Calculated properties

At the PBEsol level, monoclinic BiNb2S6 in C2/m shows a DOS within ~0.2 eV of EF of 0.211 states/eV per atom, a polycrystalline shear modulus in the Voigt-Reuss-Hill approximation of 28.09 GPa, a Young's modulus (Voigt–Reuss–Hill average) of 70.74 GPa, a Poisson's ratio from the Hill-averaged bulk and shear moduli of 0.259, a longitudinal wave velocity of the polycrystalline aggregate of 4.258 km/s and an aggregate shear-wave velocity VS of 2.427 km/s.
According to AM05, trigonal GaAg2In6 in P-3m1 (constrained to the Mg6Ag2Ga lattice) has a DOS within ~0.2 eV of EF of 0.333 states/eV per atom.
At the r2SCAN level, rhombohedral InPd4Mn2P in R-3m shows a DOS within ~0.2 eV of EF of 0.391 states/eV per atom, a degree of spin polarisation around EF of -8.84 % and a largest local magnetic moment (spin contribution) of 4.230 μ_B.
According to r2SCAN, cubic CoCa3O in Pm-3m has a DOS within ~0.2 eV of EF of 0.484 states/eV per atom, a degree of spin polarisation around EF of -0.01 %, a single-crystal elastic constant C12 of 34.42 GPa, a single-crystal elastic constant C44 of 37.19 GPa and a largest local magnetic moment (spin contribution) of 1.758 μ_B.
According to PBEsol+U, cubic CmO2 in Fm-3m ((111) plane strained biaxially by -0.5%) (remark: doubtful) has a DOS within ~0.2 eV of EF of 0.570 states/eV per atom, a ⟨vF⟩ of 2.194 10⁵ m/s and a degree of spin polarisation around EF of 100 %.
According to WC, cubic CdCuAgY in F-43m has a DOS within ~0.2 eV of EF of 0.692 states/eV per atom and a ⟨vF⟩ of 4.960 10⁵ m/s.
At the PBEsol level, orthorhombic Zn2Cu2SSe3 in Cmmm shows a DOS within ~0.2 eV of EF of 0.366 states/eV per atom.
According to r2SCAN, tetragonal ordered RuIn0.2Al0.8 in P4/mmm (constrained to the Fe5InAl4 lattice) has a DOS within ~0.2 eV of EF of 0.712 states/eV per atom.
According to r2SCAN+rVV10, tetragonal NiPt2CoMn2 in P4mm (remark: not the ground state) has a DOS within ~0.2 eV of EF of 0.645 states/eV per atom, a degree of spin polarisation around EF of -54.23 % and a largest local magnetic moment (spin contribution) of 4.114 μ_B.
According to PBEsol+SOC, Fe4NiGa2 in R-3m (+1.5% biaxial strain in the (0001) plane) has a DOS within ~0.2 eV of EF of 0.520 states/eV per atom, a largest local magnetic moment (spin contribution) of 2.209 μ_B and a largest magnitude of the atomic orbital moment μL of 0.054 μ_B.
At the LDA level, monoclinic Hg2Ca3AsP3 in Cm shows a DOS within ~0.2 eV of EF of 0.101 states/eV per atom.
At the WC level, orthorhombic Ba2ZnPBi in Cmc21 shows a DOS within ~0.2 eV of EF of 0.306 states/eV per atom.
At the r2SCAN level, orthorhombic In5CuNi2 in Imm2 shows a DOS within ~0.2 eV of EF of 0.458 states/eV per atom.
At the HISS level, monoclinic Co3Fe2Mn in C2/m shows a DOS within ~0.2 eV of EF of 0.253 states/eV per atom, a degree of spin polarisation around EF of -31.09 % and a largest local magnetic moment (spin contribution) of 3.650 μ_B.
At the r2SCAN level, tetragonal AlGa2P2As in I4/mmm shows a DOS within ~0.2 eV of EF of 0.469 states/eV per atom.
At the BLYP level, Nb2C in P-3m1 (+1.2% shear strain between [1-100] and [11-20]) shows a DOS within ~0.2 eV of EF of 0.505 states/eV per atom and a ⟨vF⟩ of 2.827 10⁵ m/s.
According to PBEsol, orthorhombic Ni2PdPt2Mn3 in Pmmm has a DOS within ~0.2 eV of EF of 0.664 states/eV per atom, a degree of spin polarisation around EF of 23.74 %, a largest local magnetic moment (spin contribution) of 3.495 μ_B, a MCA energy (positive for easy-axis anisotropy) of 0.155 meV per atom, a MAE density (easy axis if positive) of 1.883 MJ/m³ and an orbital moment of the most magnetic element of 0.038 μ_B.
At the LDA level, Pt3Al in Pm-3m (+2% biaxial strain in the (111) plane) shows a DOS within ~0.2 eV of EF of 0.686 states/eV per atom and a ⟨vF⟩ of 3.814 10⁵ m/s.
According to rev-vdW-DF2, monoclinic PtTiTaSe6 in Cm (at a pressure of 2 GPa) (remark: doubtful: this method may have relaxed the cell to another structure than the given one) has a DOS within ~0.2 eV of EF of 0.525 states/eV per atom.
According to r2SCAN, W (uniaxial [110] strain of -1.5%) has a DOS within ~0.2 eV of EF of 0.392 states/eV per atom, a ⟨vF⟩ of 8.461 10⁵ m/s, a strain energy per atom of 5.383 meV per atom and a σ (uniaxial, tension positive) of -6.869 GPa.
According to r2SCAN, In2B2NAs3 in Amm2 (at 6 GPa) (remark: doubtful) has a DOS within ~0.2 eV of EF of 0.403 states/eV per atom.
At the r2SCAN level, Y3TiO in Pm-3m shows a DOS within ~0.2 eV of EF of 0.834 states/eV per atom, a degree of spin polarisation around EF of -20.08 %, a polycrystalline shear modulus in the Voigt-Reuss-Hill approximation of 41.84 GPa, a Young's modulus (Voigt–Reuss–Hill average) of 105.5 GPa, a single-crystal elastic constant C11 of 105.4 GPa and a single-crystal elastic constant C12 of 57.31 GPa.
According to TPSS, tetragonal Al4PtSc2Si2 in I4/mmm has a DOS within ~0.2 eV of EF of 0.406 states/eV per atom.
At the GAM level, tetragonal Cd2AgPt3 in P4/mmm (constrained to the Pt3AgZn2 lattice) shows a DOS within ~0.2 eV of EF of 0.281 states/eV per atom.